First-principles data

crystal & space group & case & method & remark & mean electron mass [electron masses] \\
\hline
orthorhombic Zn3HgS3Se & Amm2 & - & hybrid DFT (HSE06) & - & 0.16 \\
monoclinic MgCuInTe3 & Cm & - & DFT (r2SCAN) & - & 0.12 \\
Ga5ScN6 & C2/m & - & BEEF-vdW & - & 0.38 \\
monoclinic Sr2LaTaO6 & C2/m & - & DFT-LDA & - & 0.75 \\
rhombohedral Li3CuCl4 & R3m & - & r2SCAN+D3(BJ) & - & 0.46 \\
SrAgSbSe3 & P21/m & - & MS1 & - & 0.26 \\
tetragonal Ca2AgInSe4 & I-42m & - & DFT (r2SCAN) & - & 0.23 \\
orthorhombic AlOCl & Pca2_1 & 2D form, 2-layer & r2SCAN+D3(BJ) & - & 0.48 \\
BeNaAgSiSe4 & I-4 & - & DFT (PBEsol) & - & 0.16 \\
RaPtBr2Cl4 & C2 & - & mBEEF & doubtful & 0.62 \\
rhombohedral VTe2H & R3m & - & rVV10 & - & 0.71 \\
AuAsO4 & I-4 & - & r2SCAN+D3(BJ) & - & 1.98 \\
La2TaN3O & Immm & - & HISS & doubtful & 0.30 \\
orthorhombic HfSn2SiO8 & Immm & - & DFT (PBEsol) & - & 0.30 \\
tetragonal NaLi5Te2F2 & I4/mmm & - & hybrid DFT (HSE06) & doubtful & 0.45 \\
BaSI & C2/m & - & DFT (PBEsol) & doubtful & 0.71 \\